one-shot HSE06 on r2SCAN+rVV10 orbitals and geometries predicts that an isolated slab with 6 metal-atom layers built from bulk P21/c ZrO2 in the (-111) orientation (with 2 H2O taken up on each face, doped with 1 Ge for Zr per 44 Å² cell, dopants in the second cation layer) (remark: not checked against measurements) has a solution energy (rutile GeO2 consumed, monoclinic ZrO2 formed) of 1.011 eV per Ge. one-shot HSE06 on r2SCAN+rVV10 orbitals and geometries predicts that a free-standing (001) film of 6 cation layers cut from antipolar orthorhombic (Pbca) Hf0.5Zr0.5O2 (indexed on a 10.0 × 5.2 × 5.1 Å cell, Hf and Zr in alternate planes, bare, doped with 1 Ge for Hf per 53 Å² cell, dopants in the outermost cation layer) (remark: not checked against measurements) has a solution energy (rutile GeO2 consumed, monoclinic HfO2 formed) of -0.448 eV per Ge.